Simulation summary

When a hydrogen interstitial (H_i) in W3TeS5 (space group Cmc21) is calculated with r2SCAN+rVV10, against HSE06's band edges, the donor energy level below the bottom of the conduction band is 0.26 eV, the acceptor energy level EA measured from the top of the valence band is 1.09 eV, the depth of the deepest CTL from the closest band edge is 0.26 eV and the formation energy of interstitial H⁺ with the Fermi level at the valence band maximum is 1.22 eV.
When magnesium gallium oxide (MgGa2O4) (space group R-3) is calculated with HSE06, the net magnetization is 0.0 Bohr magnetons per atom.